First-principles data

r²SCAN+rVV10 predicts that SnCdNa2Se2S2 (C2) has a splitting of the top two valence bands of 0.08 eV. HSE predicts that SrCeP2 (R-3m) has a theoretical min. direct gap of 1.45 eV and a theoretical SOC-corrected band gap of 1.12 eV. r²SCAN gives Mg4PdGa2 (Cmmm) (remark: metallic, and in good metals electrons carry most of the heat) a Pugh's ductility index (B/G) of 1.48, a longitudinal acoustic velocity of 5.30 km/s, a speed of sound (transverse waves) of 3.16 km/s, an average sound velocity of 3.49 km/s, a θD of 391 K and a minimum lattice thermal conductivity of 0.91 W m-1 K-1. r²SCAN gives Y2NbPt3Si4 (P-4m2) a theoretical VBM–CBM gap of 0.00 eV. r²SCAN predicts that LaNiPt4 (P6/mmm) has an elastic constant C11 of 287 GPa, an elastic constant C12 of 141 GPa, an elastic constant C13 of 124 GPa, an elastic constant C33 of 308 GPa and an elastic constant C44 of 73.4 GPa. r²SCAN gives RhCdHoO4 (Imma) (remark: 4f levels left out) a theoretical VBM–CBM gap of 0.53 eV. HSE gives CrHgIO6 (P312) a theoretical VBM–CBM gap of 1.90 eV. r²SCAN predicts that IrCo2Zr3 (Cmmm) has a μ0M of 0.31 T and a spin polarisation at the Fermi level of 55 %. r²SCAN gives CuPd2Mg (I4/mmm) (remark: metallic, and in good metals electrons carry most of the heat) a Pugh's ductility index (B/G) of 2.76, a longitudinal acoustic velocity of 4.80 km/s, a speed of sound (transverse waves) of 2.37 km/s, an average sound velocity of 2.66 km/s, a θD of 328 K and a minimum lattice thermal conductivity of 0.91 W m-1 K-1. r²SCAN+U shifted to the HSE06 gap predicts that distorted trirutile Ta2CrO6 has a refractive index n along [010] at λ = 589 nm of 1.00, a n (E ∥ a, λ = 589 nm) of 1.06 and a RI (λ = 589 nm, ⊥ ab plane) of 2.67. r²SCAN gives RhAsP (P21/c) a theoretical min. direct gap of 0.43 eV. r²SCAN predicts that InCu3 (I4/mmm) has a plasma energy ħω_p of 9.19 eV, an RMS Fermi velocity of 12.9 ×10⁵ m/s, a bulk resistivity × electron mean free path of 7.59 ×10⁻¹⁶ Ω m², an ωp,min of 9.07 eV, a max. plasma freq. of 9.43 eV and an electrical resistivity times electron mean free path (ρ·λ) for transport along the best axis of 7.29 ×10⁻¹⁶ Ω m². r²SCAN+rVV10 gives C14H28Co3N6O20P4 (P-1) a distance between the nearest cobalt and oxygen atoms of 2.00 Å. HSE gives cerium scandate (Pnma) a maximum magnitude of the atomic-sphere moment μ(Ce) of 0.94 μB. r²SCAN predicts that TaIrGe (F-43m) has a formation energy from the elements of -0.70 eV atom⁻¹. r²SCAN predicts that Zn6CuPd (C2/m) has an average Bader volume of Pd of 17.8 Å³, an average Bader volume of Cu of 13.4 Å³ and an average Bader volume of Zn of 13.3 Å³.